DFT results

[DD-r2SCAN] alpha-Al₂O₃ [R3̄c, rhombohedral], complex of a nitrogen substitutional on oxygen and a gallium substitutional on aluminum (N(O)–Ga(Al)), in its lowest form at each charge (remark: not checked against measurements): relaxation volume in charge state -1 with the Fermi level at the valence band maximum = 5.9 Å³, relaxation volume in charge state -1 with the Fermi level at the conduction band minimum = -2.2 Å³, dE_f/dε_∥ ((001) biaxial strain, tension positive, charge state -1, E_F = E_VBM) = -259 meV/%, strain sensitivity of the defect formation energy under [100] uniaxial tensile stress, signed minimum over orientations (q = -1, Fermi level at VBM) = -99 meV/%, max ∂E_form/∂ε for [100] uniaxial stress, tension positive, maximum taken over orientations, charge state q = -1, ε_F = VBM = -82 meV/%
[r2SCAN] CaF₂ [Fm3̄m, cubic], titanium interstitial (Tiᵢ), in the lowest form on its migration path (remark: an unsure charge correction; not checked against measurements): relaxation volume in charge state +2 with the Fermi level at the valence band maximum = 16.6 Å³, relaxation volume in charge state +2 with the Fermi level at the conduction band minimum = 38.1 Å³
[r2SCAN] polar orthorhombic HfO₂ [Pca2₁, orthorhombic], complex of a strontium substitutional on hafnium and a nitrogen substitutional on oxygen (Sr(Hf)–N(O)), in its lowest form at each charge (remark: not checked against measurements): relaxation volume in charge state -1 with the Fermi level at the valence band maximum = 13.9 Å³, relaxation volume in charge state -1 with the Fermi level at the conduction band minimum = 12.1 Å³, dE_f/dε_∥ ((001) biaxial strain, tension positive, charge state -1, E_F = E_VBM) = -203 meV/%, ∂E_form/∂ε for [100] uniaxial loading with free lateral relaxation, tensile strain positive, charge -1, Fermi energy at the VBM = -77 meV/%
[HSE06] rhombohedral LaAlO₃ [R3̄c, rhombohedral], gallium interstitial (Gaᵢ), in the lowest form on its migration path (remark: rough, as the host's stress is far from linear; a rival form or path lies close; not checked against measurements): relaxation volume in charge state +3 with the Fermi level at the valence band maximum = 21.1 Å³, relaxation volume in charge state +3 with the Fermi level at the conduction band minimum = 16.7 Å³
[HSE06] ordered Hf₀.₅Zr₀.₅O₂ [Pc, monoclinic], complex of a hydrogen interstitial and an yttrium substitutional on hafnium (Hᵢ–Y(Hf)), an ordered alloy, in its lowest form at each charge (remark: not checked against measurements): relaxation volume in charge state 0 = 8.0 Å³, slope of the defect formation energy versus biaxial strain in the (001) plane (tensile positive) for charge state 0 = -136 meV/%, dE_f/dε (uniaxial stress ∥ [100], tensile ε > 0, q = 0) = -40 meV/%
[PBEsol] bcc W, manganese–vacancy pair (v(W)–Mn(W)), in the lowest form on its migration path (remark: this method missed its lab check): Ω_rel = -9.3 Å³
[r2SCAN] beta-Si₃N₄, complex of a titanium substitutional on silicon and antisite silicon on the nitrogen sublattice (Ti(Si)–Si(N)), in its lowest form at each charge (remark: not checked against measurements): relaxation volume in charge state +1 with the Fermi level at the valence band maximum = 18.2 Å³, relaxation volume in charge state +1 with the Fermi level at the conduction band minimum = 20.5 Å³, dE_f/dε_∥ ((001) biaxial strain, tension positive, charge state +1, E_F = E_VBM) = -620 meV/%, strain sensitivity of the defect formation energy under [100] uniaxial tensile stress, signed minimum over orientations (q = +1, Fermi level at VBM) = -314 meV/%, max ∂E_form/∂ε for [100] uniaxial stress, tension positive, maximum taken over orientations, charge state q = +1, ε_F = VBM = -84 meV/%
[r2SCAN] diamond-cubic Ge [Fd-3m], vanadium (V, which isn't a vacancy) on Ge's site, in its lowest form at each charge: relaxation volume in charge state -1 with the Fermi level at the valence band maximum = 4.6 Å³, relaxation volume in charge state -1 with the Fermi level at the conduction band minimum = -2.9 Å³, dE_f/dε_∥ ((001) biaxial strain, tension positive, charge state -1, E_F = E_VBM) = -27 meV/%, ∂E_form/∂ε for [110] uniaxial loading with free lateral relaxation, tensile strain positive, charge -1, Fermi energy at the VBM = -13 meV/%